Computed values

formula	space group	system	method	remark	result
in-layer sulfur interstitial in freestanding single-layer 2H-WS2 biaxially stretched by 2%	-	-	dielectric-dependent range-separated hybrid r²SCAN	the same atoms are lower as another defect; one charge is never the lowest in HSE06 (negative U); an unsure charge correction; such values missed their lab check	(−/2−) level relative to the valence band maximum 2.49 eV; (−/2−) level's depth below the conduction band minimum -0.07 eV; (-1/-2) transition level referenced to vacuum -3.83 eV
alpha-quartz SiO2	-	P_i	HSE06	a lower state may be missing; the host's gap may be too narrow; this method missed its lab check	(3+/2+) level relative to the valence band maximum 1.84 eV; (3+/2+) level's depth below the conduction band minimum 5.98 eV; (2+/+) level relative to the valence band maximum 2.78 eV; (2+/+) level's depth below the conduction band minimum 5.04 eV; (+/0) level relative to the valence band maximum 3.50 eV; (+/0) level's depth below the conduction band minimum 4.32 eV
zinc-blende Ge0.5Si0.5	-	Fe_Si	r²SCAN with HSE06 band edges	less sure for a partly filled d or f shell; a charge may not be stable; this method missed its lab check	(−/2−) level relative to the valence band maximum 0.95 eV; (−/2−) level's depth below the conduction band minimum 0.15 eV
B-Ta2O5	-	Cl_i	r²SCAN with HSE06 band edges	a lower state may be missing; the host's gap is unsure	(+/−) level relative to the valence band maximum 2.72 eV; (+/−) level's depth below the conduction band minimum 2.02 eV
Ta on Hf's site in free-standing monolayer 1T-HfSe2	-	-	HSE06	such values missed their lab check	(+/0) level relative to the valence band maximum 0.77 eV; (+/0) level's depth below the conduction band minimum 0.59 eV; (+1/0) transition level referenced to vacuum -5.37 eV; (0/−) level relative to the valence band maximum 1.24 eV; (0/−) level's depth below the conduction band minimum 0.12 eV; (0/-1) transition level referenced to vacuum -4.90 eV
Sb_Sn defect in a free-standing SnO monolayer	-	-	dielectric-dependent range-separated hybrid r²SCAN	one charge is never the lowest in HSE06 (negative U); such values missed their lab check	(+/0) level relative to the valence band maximum 3.44 eV; (+/0) level's depth below the conduction band minimum 2.18 eV; (+1/0) transition level referenced to vacuum -3.62 eV; (0/−) level relative to the valence band maximum 3.32 eV; (0/−) level's depth below the conduction band minimum 2.30 eV; (0/-1) transition level referenced to vacuum -3.74 eV
Cu atom inserted into amorphous MgAl2O4	-	averaged over the lowest-energy site in each cell	r2SCAN	not checked against measurements; a learned potential made the glass	(2+/+) level relative to the valence band maximum 0.75 eV; (+/−) level relative to the valence band maximum 3.48 eV
P_In defect in a free-standing InSe monolayer	-	-	r²SCAN+rVV10 with spin–orbit coupling	such values missed their lab check	(2+/+) level relative to the valence band maximum 0.11 eV; (2+/+) level's depth below the conduction band minimum 1.93 eV; (+2/+1) transition level referenced to vacuum -6.13 eV; (+/0) level relative to the valence band maximum 0.40 eV; (+/0) level's depth below the conduction band minimum 1.65 eV; (+1/0) transition level referenced to vacuum -5.84 eV
Si2CN4	Aea2	In_Si	DD-RSH-CAM	a lower state may be missing; the carriers may be the host's own; a charge may not be stable; this method missed its lab check	(−/3−) level relative to the valence band maximum 6.43 eV; (−/3−) level's depth below the conduction band minimum 1.04 eV
an adatom of Pt on free-standing monolayer 2H-MoS2	-	-	HSE06	a charge is only barely stable; such values missed their lab check	(+/0) level relative to the valence band maximum 0.00 eV; (+/0) level's depth below the conduction band minimum 2.22 eV; (+1/0) transition level referenced to vacuum -6.37 eV
monoclinic HfO2	P21/c	Se_O, O site type: 3 × Hf at mean 2.08 Å, spin polarization 0 μB at q = +4 and 1 μB at q = +3, metastable minimum used for q = +4	r2SCAN	it has rearranged away from the named sites; one charge is never the lowest (negative U); this method missed its lab check	(4+/3+) level relative to the valence band maximum 0.91 eV; (4+/3+) level's depth below the conduction band minimum 3.67 eV
β-Ga2O3	C2/m	Cu_i	r²SCAN with HSE06 band edges	a lower state may be missing; less sure for a partly filled d or f shell; an unsure finite-size correction; the carriers may be the host's own; a charge may not be stable; the host's gap may be too narrow	(3+/2+) level relative to the valence band maximum 0.60 eV; (3+/2+) level's depth below the conduction band minimum 3.59 eV